Calculated properties

Crystal & System & Theory & Remark & Ir 4f7/2 binding energy (referenced to the Fermi level, calibrated to one measured line) [eV] & Binding energy offset of the iridium 4f7/2 photoemission peak from the substrate's own peak [eV] & Initial-state Ir 4f7/2 chemical shift referenced to the substrate signal [eV] & Core-hole screening contribution to the Ir 4f7/2 BE shift relative to the substrate signal [eV] \\
\hline
uncovered (111) face of iridium & surface Ir atom (bonded to 9 Ir, and to Cl and Si of the adsorbate; 0.1 Å above the adsorbate-free surface's top heavy atom) beside reacted Si2Cl6 (split into Cl2Si (on Ir), Cl3Si (on Ir) and Cl (on Ir)), coverage 0.98 per nm² & r²SCAN ΔSCF on r²SCAN+rVV10 geometries & its lab check passed, but had no case like this; other products may be lower & 60.47 & -0.34 & -0.36 & 0.02 \\